Simulation summary

| crystal | symmetry | system | method | remark | result |
|---|---|---|---|---|---|
| tetragonal (P42/nmc) ZrO2 with Al on 12.5% of the cation sites and compensating vacancies on 3.12% of the O sites | - | clamped to the polar phase's (001) plane at +2% biaxial strain, in its own lowest orientation, one quasi-random Zr28Al4O62 cell | DFT (LDA) | not checked against measurements; the tetragonal cell is distorted, and is tetragonal only on average | min(apc, bpc, cpc) 4.958 Å; middle pseudocubic lattice parameter 5.084 Å; longest pseudocubic lattice constant 5.273 Å |
| Ni(111) surface with an adatom | - | reaction NiCl2(py)* → NiCl2(py)(g) (py = pyridine) at the added Ni atom (originally bonded to 3 Ni), 1.30 nm² supercell | rev-vdW-DF2//r2SCAN+rVV10 | not checked against measurements; a state may be metastable | desorption energy (E_des) of the etch product 3.67 eV |
| amorphous Ga-Zn oxide (Ga:Zn = 2:1) | - | O atom (bonded to 2 Ga and 1 Zn at 1.83 to 2.02 Å), defect-free, quenched sample 4 | LAK on r2SCAN geometries | such values missed their lab check; a learned potential made the glass | C_Q(¹⁷O) 4.83 MHz |
| a single Ni adatom on Nb(110) | - | - | transition-state theory on RPBE with r2SCAN+rVV10's prefactor | the same calculation in r2SCAN+rVV10 missed its lab check on barriers | hop frequency per pathway in the easiest direction at 25 °C 620000 s⁻¹; hop frequency per pathway in the easiest direction at 100 °C 1.2e+07 s⁻¹; hop frequency per pathway in the easiest direction at 250 °C 3.6e+08 s⁻¹; hop frequency per pathway in the easiest direction at 400 °C 2.4e+09 s⁻¹ |
| SiF2I adsorbed on the (110) facet of tetragonal-phase MoSi2 terminated by molybdenum and silicon | - | - | rev-vdW-DF2 | - | d_min(Si–Mo), adsorbate Si to surface Mo 2.47 Å; d_min(I–Mo), adsorbate I to surface Mo 2.88 Å; longest fluorine-silicon bond length in the adsorbate 1.62 Å; intramolecular Si–I bond length of the adsorbed species 2.90 Å |
| vitreous Ta3N5 | - | reaction Ta-N + H2 → Ta-H + H-N of one molecule with one Ta-N bond, arithmetic mean across 3 typical bonds | r2SCAN+rVV10 | this method missed its lab check on reaction energies; a learned potential made the glass; the search is unsure in glasses with a metal; many such bonds gave no path; at some sites the attacked bond doesn't fully break | reaction energy ΔE referenced to the isolated molecule and the bare glass, negative if favorable 0.80 eV |
| amorphous GeSe2 | - | reaction Ge-Se + NH3 → Ge-NH2 + H-Se of one molecule with one Ge-Se bond, at one 2.35 Å bond picked as typical, with the attacked Ge bonded to 4 Se, and the leaving Se to 2 Ge at an angle of 107° to the bond, at the transition state | r2SCAN+rVV10 | a learned potential made the glass; the highest of 2 saddles | imaginary normal-mode frequency with the remainder of the glass matrix immobilized 383 1/cm; distance between the attacked Ge and the leaving Se 3.54 Å; Ge···N separation of the attacked centre and the guest molecule's N 1.89 Å; distance d(N–H) between the molecule's N and the H being transferred 1.54 Å; separation between the departing selenium and the hydrogen being transferred 1.58 Å |
| reaction MoCp(CO)2(NO)(g) + 4 O2(g) → Mo(s) + 4 CO2(g) + 3 CO(g) + 5/2 H2(g) + 1/2 N2(g) | - | - | r2SCAN+rVV10//rev-vdW-DF2 | this method missed its lab check, putting depositions too far uphill | reaction energy (electronic) -13.81 eV; reaction Gibbs energy at 200 °C with all gaseous species at partial pressures of 1 bar -17.44 eV; reaction Gibbs energy at 300 °C with all gaseous species at partial pressures of 1 bar -18.08 eV; reaction Gibbs energy at 400 °C with all gaseous species at partial pressures of 1 bar -18.73 eV |
| GaAs(110), outermost Ga atoms each bonded to one OH, outermost As atoms each bonded to one H | - | reaction O-H* + WF6 → O-WF5* + HF (first ligand exchange), 1.35 nm² supercell | transition-state theory on HSE06-D3(BJ)//r2SCAN+rVV10 | r2SCAN+rVV10 missed its lab check on barriers | log rate (base 10, s⁻¹ per free site) with the gas at 1 Torr as the initial state, at 200 °C 1.0; log rate (base 10, s⁻¹ per free site) with the gas at 1 Torr as the initial state, at 300 °C 0.9; log rate (base 10, s⁻¹ per free site) with the gas at 1 Torr as the initial state, at 400 °C 0.8; log10 of the surface reaction rate constant in s⁻¹, starting from the adsorbed state, at 100 °C 1.0; log10 of the surface reaction rate constant in s⁻¹, starting from the adsorbed state, at 200 °C 3.6; log10 of the surface reaction rate constant in s⁻¹, starting from the adsorbed state, at 300 °C 5.3 |
| the reaction CHCC* → CH* + C2* on Si/Ti-terminated Ti5Si3(0001) | - | - | r2SCAN+rVV10//rev-vdW-DF2 | the same calculation in rev-vdW-DF2 missed its lab check; run without spin, with rev-vdW-DF2's change with spin added; the program warned about an electronic state | forward activation barrier from the adsorbed reactant 1.50 eV |
| initially bare WO3(001) (monoclinic phase), 2.8 O/nm² exchanged, 2 F in for every O out | - | removal of one surface atom as WO2F2(g), 1.08 nm² supercell | HSE06//r2SCAN+rVV10 | not checked against measurements; an upper bound | removal energy at the easiest site found, with any ligands taken from the surface 2.38 eV |
| hydroxyl-terminated monoclinic HfO2 (-111) (terminal OH: 2.3 nm⁻², bridging OH: 2.3 nm⁻², H2O: 2.3 nm⁻²) | - | surface Hf atom (bonded to 6 O, and to O of the adsorbate; 2.0 Å below the adsorbate-free surface's top heavy atom) beside intact adsorbed MeOH, 0.76 nm⁻² coverage | PBEsol ΔSCF on r2SCAN+rVV10 geometries | its lab check passed, but had no case like this; less sure for a transition metal in a compound | Hf 4f7/2 BE shift from the substrate signal 0.26 eV |
| amorphous Ga-Zn mixed oxide with a molar Ga-to-Zn ratio of 5:1 | - | O atom (bonded to 3 Ga at 1.88 to 1.94 Å), pristine structure from quench run 3 | LAK on r2SCAN geometries | such values missed their lab check; a learned potential made the glass | C_Q(¹⁷O) 5.10 MHz |
| Si(100)-(2×1):Cl with one Cl per dimer Si atom | - | one impact of a neutral 75 eV Ar atom, θin = 0°, aimed 0.1 Å from the topmost atom, here Cl, along a line 0.10 Å from Cl 1.9 Å above the top and 0.67 Å from Si in the top level, surface at 0 K | r2SCAN molecular dynamics | not checked against measurements; the slab is thin for this impact; one trajectory, not a mean | reflected Ar kinetic energy 0.43 eV; E_f/Ei of the scattered Ar 0.6 %; exit angle of the scattered Ar from the surface normal 25 degrees; change in flight direction of the Ar projectile on reflection 155 degrees |
| aqueous oxidation of the Ge-Si bond of GeH2-Si on an edge of a ten-atom cage cut from silicon and capped with H, as on a (100) face, with Si elsewhere (a cluster model of SiGe) by peracetic acid | - | reactants plus 3 explicit H2O, etchant conc. 1 M, multistep oxidative route | PBE0-D3(BJ)/SMD//B3LYP-D4 | this method missed its lab check; ωB97M-V's barriers for Ge and SiGe are far above those from measured etch rates | overall free-energy barrier ΔG‡ (25 °C, largest climb from the reactants or any earlier minimum) 104.7 kJ mol⁻¹; log₁₀(k_TST/s⁻¹) per bond (25 °C, [etchant] = 1 M) -5.6 |
| bare Ru(0001) | - | band of the antisymmetric C-H stretch of CH3 bonded to N (2 modes per cell) at the reacting site before the step SiMe3* → SiMe2* + Me* (earlier: SiMe3(NMe2) dissociates at its bond to NMe2), 1.0 nm² cell | DFT-PBEsol | not checked against measurements | IR intensity per cell with the field normal to the surface 0.0 km/mol |
| O vacancy near the interface of ZrO2 on SiO2 on Si(001) | - | 2.3 Å deep in a-SiO2 beyond interface no. 3 (second interface of SiO2 with ZrO2), site bound to 2 Si | TASK | one site in one model; includes a wider rearrangement of the stack; not converged with the cell's size; the same calculation in HSE06 missed its lab check | defect effective U parameter centered on charge state +1 -1.62 eV |
| the reaction SiH2I2* → SiH2I* + I* on Si-terminated NbSi2(10-12) precovered with 16.3 F per nm² | - | 1.53 nm² cell | harmonic transition-state theory on rev-vdW-DF2 | this method missed its lab check on clean surfaces' barriers; the surface itself rearranges; it may split as it lands; the layer has a lower arrangement that the search missed; the layer rearranges into a higher form than its reference, and a lower one may exist; may include a further rebuilding of the surface; only an estimate, as no saddle converged | base-10 logarithm of the forward reaction rate constant in s⁻¹ at 200 °C -11.6; base-10 logarithm of the forward reaction rate constant in s⁻¹ at 300 °C -7.3; base-10 logarithm of the forward reaction rate constant in s⁻¹ at 400 °C -4.2 |
| cubic In2O3 | - | Ga–Ga defect pair (GaIn–GaIn), charge +1, spin 1/2, on the In site with 6 O at a mean 2.18 Å and the In site with 6 O at a mean 2.19 Å, about C1 symmetry, nucleus: In with 6 O at 2.12 to 2.31 Å, 2.31 Å from the atom with the most spin | DD-PBE0 on HSE06 geometries | the isotropic part lacks core polarization | A_iso(¹¹⁵In) -46.8 MHz; ¹¹⁵In dipolar hyperfine coupling T (A∥ = A_iso + 2T) -2.18 MHz |
| AlN | - | B–Ge defect pair (BAl–GeAl), charge +1, Cs symmetry, local vibrational mode: the 2nd highest of 2, in a phonon gap | DFT-r2SCAN | - | fraction of the mode's kinetic energy on an N atom 1.65 Å from the defect's B (larger fraction of 2 such atoms) 0.23; mode kinetic energy fraction on N at 1.65 Å from the defect B atom (lower value of 2 such neighbors) 0.22; fractional contribution of the defect's boron atom to the kinetic energy of the mode 0.12; squared amplitude of the normalised mass-weighted eigenvector on one N atom at a distance of 1.79 Å from the defect B 0.06 |
| Ru(CO)4 on Ru/Si-terminated CsCl-type RuSi(110) precovered with 4.1 I atoms per square nanometre | - | supercell area of 0.97 nm² | rev-vdW-DF2 | - | d_min(Ru–Si), adsorbate Ru to surface Si 2.44 Å; d_min(Ru_ads-Ru_surf) 2.89 Å; d_min(C–Ru), adsorbate C to surface Ru 2.10 Å; longest ruthenium-carbon bond length in the adsorbate 2.12 Å; longest carbon-oxygen bond length in the adsorbate 1.17 Å |
| aqueous cleavage of the Si-O bond of Si(OH)3-OSO2OH (a cluster model of SiO2 in sulfuric acid) by H2PO4⁻ | - | 3 additional explicit water molecules, 1 M etchant, associative mechanism | B3LYP-D4/C-PCM | this method missed its lab check | Gibbs energy change at 25 °C on going from the structure at the foot of the ωB97M-V barrier to the one at its top 32.6 kJ mol⁻¹ |
| ZrSi2 | Cmcm, no. 63 | free-standing 0.48 nm thick (110) film, 8 atomic planes, both surfaces truncated at the Si plane 0.37 Å above the next Si plane | RPBE on rescaled r2SCAN geometries | partly reconstructed from the ideal cut | N(EF) 0.315 states/(eV atom) |
| amorphous Si2N2O surface bearing 1.7 NH2 groups, 3.4 OH groups and 3.4 NH groups per square nanometer | - | etch step (*O)SiF3 + HF(g) + HF(g) → *OH + HF(g) + SiF4(g) (HF breaking the last Si-O back bond, with a second HF as the proton's relay; once the site has reacted with 2 HF; the site also has a dative bond to *NH2), at the Si (initially F 1.64/1.64/1.67 Å, N 1.75 Å, O 1.77 Å) where the 1.77 Å bond breaks, 1.18 nm² cell area | HSE06-D3(BJ)//r2SCAN+rVV10 | not checked against measurements; one patch of a glass that a learned potential made; one site of one small amorphous model; the reference surface relaxed to a lower form; the surface is metastable, as it has a lower form | reaction energy E_rxn (separated reactants to separated products, best of the sites sampled) -0.33 eV |
| m-phase ZrO2(010) film between TiN(001) contacts with 5.5 added oxygen atoms per square nanometer | - | interstitial F (2.4 Å into the electrode from the electrode's outer plane; nearest its centre are F at 0.0 Å, Ti at 2.1 Å and Ti at 2.2 Å) in a stack | PBEsol on r2SCAN geometries | atoms' shifts narrowly missed their lab check; one small model of the interface; includes a wider rearrangement of the stack; atoms move off their sites | initial-state shift in the 1s binding energy of one nitrogen atom caused by the defect centered 3.1 Å away -0.36 eV; initial-state shift in the 2p binding energy of one titanium atom caused by the defect centered 3.1 Å away -0.62 eV |
| F at the Σ9 (221)[1-10] symmetric tilt grain boundary in fcc Ir | - | 1.13 solute atoms per nm² | DFT-PBEsol | the same calculation in r2SCAN missed its lab check | E_seg at the most stable site (reference: most stable site in bulk Ir, negative = bound) -1.73 eV |
| amorphous oxide with a metal composition of In:Ga:Zn = 1:3:6 | - | O atom (bonded to 1 Ga and 2 Zn; 3.01 Å from the defect) at an O vacancy (charge +2; the missing O was bonded to 1 Ga and 3 Zn; nearest metals Zn at 2.3 Å, Zn at 2.5 Å, Zn at 2.6 Å, Ga at 2.8 Å and Zn at 3.2 Å) | DFT-r2SCAN | such values missed their lab check; a learned potential made the glass; includes a lasting rearrangement of the glass | C_Q(¹⁷O) 4.53 MHz; electric-field-gradient (EFG) asymmetry η 0.60 |
| gas-phase fragmentation reaction [Cr(CO)5(OH2)]⁺ → [CO]⁺ + Cr(CO)4(OH2) | - | - | ωB97M-V//ωB97X-D3(BJ) | not checked against measurements; far from the other functionals; the double hybrid and the other functionals disagree | fragmentation energy at 0 K 8.70 eV |
| oxidative addition reaction RuCl2(CO)2 + SiH2Cl2 → RuH(SiHCl2)Cl2(CO)2 in the gas phase | - | - | PW6B95-D3(BJ)//ωB97X-D3(BJ) | the same calculation in ωB97M-V missed its lab check on transition metals' reaction enthalpies; a species has a lower, rearranged form; a species has a lower isomer | H(products) − H(reactants) at 298 K -36.1 kJ mol⁻¹ |
| β-Si3N4(0001) terminated with 6.0 OH and 6.0 NH per nm², at an adsorbed HCl coverage of 4.0 per nm² | - | 1.50 nm² supercell | r2SCAN+rVV10 | a rebuilt layer, which a real surface needn't reach; the starting surface has a lower form | modification-induced vacuum level shift, measured against the potential deep inside the slab 0.17 eV |
| luzonite-type Ga0.75Al0.25As | - | Au incorporated on the Al sublattice (AuAl), atomically ordered alloy | DD-RSH-CAM | not converged with the cell's size; spin-orbit coupling matters here, and is left out; less sure for a partly filled d or f shell; a lower state may be missing | (0/−1) defect level above the top of the valence band 0.48 eV; (0/−1) defect level below the bottom of the conduction band 1.41 eV |
| α-quartz SiO2(0001) with 9.7 F per nm², after adsorbing 1.4 HF per nm² | - | reaction HF(g) → HF(surface, split or whole), 1.44 nm² cell | HSE06//r2SCAN+rVV10 | not checked against measurements; a rebuilt layer, which a real surface needn't reach | mean energy change of the reaction on going from zero to this coverage -0.39 eV; mean differential reaction energy over the coverage step from 0.7 per nm² to this coverage -0.42 eV |